Calculated properties

Within r2SCAN+U, Sc3VO6 [R-3] is found to have a calculated E_g^dir of 1.41 eV.
LiAc(CO3)2 [C2/c] was studied in HSE, where its calculated E_g^dir equals 7.26 eV, its calculated fundamental gap including spin–orbit effects equals 7.19 eV and its calculated minimum vertical band gap in the presence of SOC equals 7.24 eV.
C20H34N6NiO4 [P-1] was studied in HSE, where its calculated E_g^dir equals 2.99 eV.
Within HSE, K2PbPuBr8 [P2/m] is found to have a calculated E_g^dir of 1.08 eV.